Computed values

r2SCAN+rVV10 run on orthorhombic Cs1 Cu1 Se4 in P212121 finished: calculated density = 4.95 g/cm3, formation energy ΔEcp relative to the most competing phases = -1 meV per atom, cohesive energy = 3.12 eV per atom
GGA-PBEsol run on Ti3ZnN in Pm-3m finished: calculated density = 5.54 g/cm3, electronic density of states at the Fermi level N(EF) = 0.69 per eV per atom